First-principles data

Within DFT (PBE), yttrium monosilicide (Fm-3m, No. 225) is found to have an E_f of -0.47 eV per atom. In experiments on YSi (Cmcm), the formation enthalpy is -135 kJ/mol (298 K). Within SCAN, Cu₅In₃O₄ (Pm, No. 6) (remark: doubtful: it includes the strain energy of another functional's geometry) is found to have an E_f of -0.54 eV per atom. Within DFT-LDA, ZrSrC₂I₂ (Cm, No. 8) is found to have an E_f of -0.89 eV per atom. Within MACE-MPA-0 (machine-learned potential), ZrMoRu2N2 (P4mm) is found to have an E_f of 0.18 eV per atom. YAl3C3 (P63/mmc) was studied in optB88-vdW (remark: doubtful: it includes the strain energy of another functional's geometry), where its E_f equals -0.48 eV per atom. Within DFT (PBE), FeSrGe (Cmcm, No. 63) is found to have an E_f of -0.12 eV per atom. HgPb₂S₂Se (P3m1, No. 156) was studied in DFT (PBEsol), where its E_f equals -0.39 eV per atom. Within DFT (PBE), FeCoAl2 (Pmc21) is found to have an E_f of -0.29 eV per atom. Within DFT-LDA, TiAlN2 (P3m1) (remark: doubtful: it includes the strain energy of another functional's geometry) is found to have an E_f of -1.68 eV per atom. Co₃OsZr₂ (R-3m, No. 166) was studied in DFT (PBEsol) (remark: doubtful: it includes the strain energy of another functional's geometry), where its E_f equals -0.34 eV per atom. Within r2SCAN meta-GGA, ordered Ge₀.₇₅Sn₀.₂₅Se₀.₅Te₀.₅ (Pmmm, No. 47) is found to have an E_f of -0.09 eV per atom. Within BLYP, Ni₂CdO₄ (I4₁/amd, No. 141) (remark: doubtful: it includes the strain energy of another functional's geometry) is found to have an E_f of -1.04 eV per atom. In4NPAs2 (P-42m) was studied in optB88-vdW (remark: doubtful: it includes the strain energy of another functional's geometry), where its E_f equals -0.04 eV per atom. Within DFT (PBEsol), SnSiC2 (R3m) is found to have an E_f of 0.39 eV per atom. ScInO₃ (R3m, No. 160) was studied in r2SCAN meta-GGA, where its E_f equals -2.78 eV per atom. Within LAK, Ti₂LaKO₆ (Amm2, No. 38) (remark: doubtful: it includes the strain energy of another functional's geometry) is found to have an E_f of -3.43 eV per atom. ZrCrCN (R3m, No. 160) was studied in DFT (PBE) (remark: not the ground state; doubtful: it includes the strain energy of another functional's geometry), where its E_f equals -0.70 eV per atom. Within DFT (PBEsol), Ir₂TiLi (Fm-3m, No. 225) is found to have an E_f of -0.62 eV per atom. Within r2SCAN meta-GGA, W₂CTa (R-3m, No. 166) is found to have an E_f of 0.00 eV per atom. Within DFT-LDA, PbGe₂SiTe₅ (P3m1, No. 156) (remark: doubtful: it includes the strain energy of another functional's geometry) is found to have an E_f of -0.05 eV per atom. Within PBEsol+D3, ordered CsPbCl₁.₅Br₁.₅ (P-4m2, No. 115) (remark: doubtful: it includes the strain energy of another functional's geometry) is found to have an E_f of -1.60 eV per atom. Within MACE-MPA-0 (machine-learned potential), Ga₃Pt₅ (Cmmm, No. 65) is found to have an E_f of -0.57 eV per atom. GeIn₂S₂Te₂ (R3m, No. 160) was studied in DFT-LDA, where its E_f equals -0.21 eV per atom. Cd2ZnSSe2 (I-4m2) was studied in MACE-MPA-0 (machine-learned potential), where its E_f equals -0.66 eV per atom. Within AM05, cubic Heusler Mn₃Ge (remark: doubtful: it includes the strain energy of another functional's geometry) is found to have an E_f of -0.11 eV per atom. Within DFT (PBEsol), ordered Mg₀.₅Zn₀.₅Al₂O₄ (F-43m, No. 216) is found to have an E_f of -2.88 eV per atom. Within DFT (PBEsol), SnBaO₂S (P4/mmm, No. 123) is found to have an E_f of -1.69 eV per atom. CuNiCo (P3m1, No. 156) was studied in DFT-LDA (remark: doubtful: it includes the strain energy of another functional's geometry), where its E_f equals 0.11 eV per atom. SnRbCsCl₆ (F-43m, No. 216) was studied in SevenNet-0 (machine-learned potential), where its E_f equals -1.59 eV per atom. Within DFT (PBEsol), Co₃Pd₃GeSi₂ (P-6, No. 174) is found to have an E_f of -0.48 eV per atom. ordered MoS₁.₂₅Se₀.₇₅ (Pm, No. 6) (Pm ordered phase, 35% dissimilar pairs) was studied in SevenNet-l3i5+D3(BJ) (machine-learned potential), where its E_f equals -0.88 eV per atom. ordered Nb₀.₅Ta₀.₅SeTe (P-6m2, No. 187) was studied in DFT (PBEsol) (remark: doubtful: it includes the strain energy of another functional's geometry), where its E_f equals -0.63 eV per atom.